{"compound": "tetragonal Ti₃Mn₂Pd", "space_group": "P4/mmm", "method": "r2SCAN", "modulus of the palladium nuclear quadrupole coupling e²Qq/h [MHz]": 129, "max. NQR freq. (Pd) [MHz]": 38.6}
{"compound": "hexagonal Cs₃ReF₈", "space_group": "P6₃mc", "method": "r²SCAN shifted to the HSE06 gap", "refractive index in the long-wavelength limit": 1.55, "clamped-ion dielectric permittivity ε(∞)": 2.40, "RI at 589 nm": 1.56, "zero-frequency electronic birefringence Δn(0)": 0.011, "optical anisotropy Δn (589 nm)": 0.011, "Abbe number Vd": 67}
{"compound": "tetragonal TiV₄Ru₅", "space_group": "P4/mmm", "method": "r2SCAN", "slope of ln(magnetic moment) vs. ln(volume)": 3.89, "bulk modulus −V(∂P/∂V) [GPa]": 243}
{"compound": "monoclinic Ba₃YAl₂O₈", "space_group": "P2/c", "method": "r2SCAN", "magnetic moment [μB/atom]": 0.07}
{"compound": "AgCuInGaTe4", "space_group": "I-4", "method": "r²SCAN+rVV10", "elastic constant C16 [GPa]": 0.6}
{"compound": "AuInBi", "space_group": "C2/m", "method": "r²SCAN+rVV10", "ρ × λ (worst axis) [×10⁻¹⁶ Ω m²]": 22.6}
{"compound": "La2Ga3Al5", "space_group": "P-4m2", "method": "r2SCAN", "first-neighbor distance r(Ga–Al) [Å]": 2.53, "shortest Ga–Ga bond length [Å]": 2.61, "shortest Al–Al bond length [Å]": 2.64, "first-neighbor distance r(La–Al) [Å]": 3.31}
{"compound": "monoclinic LaY₃Pd₄", "space_group": "Pm", "method": "r2SCAN", "remark": "metallic, and in good metals electrons carry most of the heat", "Pugh ratio (K/G)": 3.39, "longitudinal wave speed cL [km/s]": 3.96, "transverse elastic wave velocity vt [km/s]": 1.82, "average acoustic velocity [km/s]": 2.06, "Debye temperature (ΘD) [K]": 215, "minimum lattice thermal conductivity [W m-1 K-1]": 0.52}
{"compound": "ZrNi4Al8", "space_group": "I4/mmm", "method": "r2SCAN", "zirconium electric field gradient (Vzz) [×10²¹ V/m²]": 1.12, "EFG asymmetry parameter η at the Zr site": 0.00, "modulus of the zirconium nuclear quadrupole coupling e²Qq/h [MHz]": 4.76, "max. NQR freq. (Zr) [MHz]": 1.43, "nickel electric field gradient (Vzz) [×10²¹ V/m²]": -3.29, "EFG asymmetry parameter η at the Ni site": 0.25}
{"compound": "orthorhombic Sr₂YBiCu₂O₇", "space_group": "Ima2", "method": "r²SCAN+U", "first-neighbor distance r(Cu–O) [Å]": 1.91, "first-neighbor distance r(Bi–O) [Å]": 2.16, "first-neighbor distance r(Y–O) [Å]": 2.38, "first-neighbor distance r(Sr–O) [Å]": 2.66}
{"compound": "monoclinic Mn₃Ga₂O₈", "space_group": "C2/m", "method": "r²SCAN+U", "elastic constant C46 [GPa]": -12.3}
{"compound": "tetragonal Ag₅Zn₄Al", "space_group": "P4/mmm", "method": "r2SCAN", "reflectivity (450 nm) [%]": 65, "reflectivity (550 nm) [%]": 62, "reflectivity (633 nm) [%]": 59, "reflectivity (650 nm) [%]": 60}
{"compound": "monoclinic CaS₃O₁₀", "space_group": "P2₁/c", "method": "r2SCAN", "elastic constant C44 [GPa]": 27.8, "elastic constant C55 [GPa]": 20.9, "elastic constant C66 [GPa]": 14.0, "elastic constant C15 [GPa]": -3.3, "elastic constant C25 [GPa]": -2.4, "elastic constant C35 [GPa]": -1.0}
{"compound": "monoclinic BaBeUN₃", "space_group": "P2₁/m", "method": "r²SCAN shifted to the HSE06 gap", "refractive index in the long-wavelength limit": 2.42, "clamped-ion dielectric permittivity ε(∞)": 5.85, "RI at 589 nm": 2.56, "zero-frequency electronic birefringence Δn(0)": 0.212, "optical anisotropy Δn (589 nm)": 0.234, "direct absorption edge (α = 1 μm⁻¹) [eV]": 2.44}
{"compound": "monoclinic CaMoF₅", "space_group": "C2/c", "method": "HSE06", "theoretical direct gap Eg^dir [eV]": 3.80}
{"compound": "triclinic Au₄InSb₂", "space_group": "P1̄", "system": "121Sb nuclear gamma resonance (NGR) spectrum", "method": "r2SCAN", "average isomer shift relative to InSb [mm/s]": -2.19}